First-principles data

Compound  Symmetry  Method  Result
Mn4Fe3CuAs4  P4/nmm  DFT (r2SCAN)  theoretical density 7.07 g/cc; decomposition energy (negative if stable) 15 meV/atom; cohesion energy 3.81 eV/atom; electronic DOS g(E_F) 0.20 per eV per atom
GeMoAs23Te24Se23  P1  r²SCAN+rVV10  theoretical density 5.38 g/cc; decomposition energy (negative if stable) 78 meV/atom; cohesion energy 2.84 eV/atom; electronic DOS g(E_F) 0.00 per eV per atom
HfAg2TeO6  P-31c  DFT (r2SCAN)  theoretical density 7.25 g/cc; decomposition energy (negative if stable) 38 meV/atom; cohesion energy 4.72 eV/atom
ScSbSe3  Fdd2  r²SCAN+rVV10  theoretical density 4.90 g/cc; decomposition energy (negative if stable) 20 meV/atom; cohesion energy 4.14 eV/atom
Mo7VGe6Si10  Pmma  DFT (r2SCAN)  theoretical density 7.16 g/cc; decomposition energy (negative if stable) 42 meV/atom; cohesion energy 5.07 eV/atom; electronic DOS g(E_F) 0.16 per eV per atom
KBaFe3Co3 intermetallic  Amm2  DFT (r2SCAN)  theoretical density 4.66 g/cc; decomposition energy (negative if stable) 738 meV/atom; cohesion energy 3.31 eV/atom; electronic DOS g(E_F) 0.51 per eV per atom
scandium thorium nitride (Sc11ThN12)  C2/m  DFT (r2SCAN)  theoretical density 5.17 g/cc; decomposition energy (negative if stable) 54 meV/atom; cohesion energy 6.58 eV/atom; electronic DOS g(E_F) 0.09 per eV per atom
strontium zirconium nitride (SrZr3N4)  C2/m  DFT (r2SCAN)  theoretical density 6.56 g/cc; decomposition energy (negative if stable) 72 meV/atom; cohesion energy 6.45 eV/atom; electronic DOS g(E_F) 0.23 per eV per atom